Computed values

When Al on As's site in zinc-blende AlAs (space group F-43m) (net spin 2 μB at charge 0 and 1 μB at charge -1) is calculated with DD-r2SCAN + one-dimensional multiphonon theory with HSE06 coupling (remark: from an extrapolated curve; other routes probably dominate; such values missed their lab check badly, and real capture can be far faster), the direct NMP electron capture cross section, 300 K, charge state 0 is 2.2e-22 cm² and the hole capture cross section by direct multiphonon emission at 300 K for the defect in charge state -1 is 7.8e-23 cm².

We ran HISS on Pt on Ti's site in tetragonal SrTiO3 (space group I4/mcm) (net spin 1 μB at charge +1 and 0 μB at charge 0) (remark: depends on the cell's size; may include a distortion of the host itself; such values missed their lab check) and found that its emission linewidth at 0 K for electron capture by the +1 charge state is 0.57 eV.

We ran DFT (r2SCAN) on an O atom (bonded to 3 In and 1 Zn; 3.01 Å from the defect) at an O vacancy (charge +2; the missing O was bonded to 2 In and 2 Zn; nearest metals Zn at 2.3 Å, Zn at 2.4 Å, In at 2.5 Å, In at 2.6 Å and Zn at 2.9 Å) in a-In-Zn-O (cation ratio In:Zn = 1:3) (remark: not checked against measurements; a learned potential made the glass; without the cell's charged background, about 0.2 eV higher per unit of positive charge; with the core hole its sign may differ) and found that its initial-state contribution to the O 1s binding energy shift from the average over O atoms in the defect-free film is 0.26 eV and its initial-state O 1s core-level binding energy shift relative to the same atom in the defect-free structure is -0.02 eV.

When Hf₀.₅Zr₀.₅O₂ in the tetragonal P42/nmc structure with Li replacing 6.25% of the cations, charge-balanced by vacancies on 4.69% of the O sites (stress-free, one quasi-random Hf15Zr15Li2O61 cell) is calculated with DFT (LDA) (remark: not checked against measurements; the tetragonal cell is distorted, and is tetragonal only on average; the cell is held, and may deform if free; the atoms moved further after the cell was relaxed, which leaves some stress; nearer to cubic than to tetragonal), the mean electronic dielectric constant is 5.15.

We ran LAK on r2SCAN geometries on a Ga atom (bonded to 4 O; 2.60 Å from the defect) at interstitial H (charge +1; as a hydroxyl; nearest metals Ga at 2.5 Å, Ga at 2.6 Å, In at 2.8 Å, Ga at 2.8 Å and In at 2.9 Å) in a-In-Ga-O (cation ratio In:Ga = 1:5) (remark: such values missed their lab check; a learned potential made the glass) and found that its ⁷¹Ga quadrupolar coupling constant C_Q is -28.5 MHz.

When an O atom (bonded to 2 Ga and 1 Zn; 3.04 Å from the defect) at interstitial H (charge -1; as H on metal; nearest metals Zn at 1.7 Å, Zn at 1.7 Å, Zn at 3.2 Å, Ga at 3.3 Å and Ga at 3.3 Å) in a-Ga-Zn-O (cation ratio Ga:Zn = 1:1) is calculated with DFT (r2SCAN) (remark: not checked against measurements; a learned potential made the glass; usually not the lowest form at this charge; without the cell's charged background, about 0.2 eV higher per unit of positive charge; with the core hole its sign may differ), the initial-state contribution to the O 1s binding energy shift from the average over O atoms in the defect-free film is 0.19 eV and the initial-state O 1s core-level binding energy shift relative to the same atom in the defect-free structure is -0.01 eV.

When the band of the Si-Si stretch of SiH3 bonded to Si (mixed with the motion of the slab's own bonds; one mode per cell) at the reacting site after the step SiH3CH3(g) → SiH3* + CH3* (at two bonded surface atoms (bare Si and bare Si)) on otherwise H-covered Si(110) (1.3 nm² cell) is calculated with DFT-PBEsol (remark: the product may have lower forms), the mean length of the bonds involved in the stretch is 2.354 Å.

We ran rev-vdW-DF2 on the band of the C-O stretch of CO bonded to Mo (the higher in wavenumber of 2 such; one mode per cell) at the reacting site after the step Mo(CO)6 → Mo(CO)5* + CO* on clean Al(111) (1.1 nm² cell) (remark: not checked against measurements; the product may have lower forms) and found that its integrated IR absorption intensity per cell, polarised along the surface normal is 810 km/mol.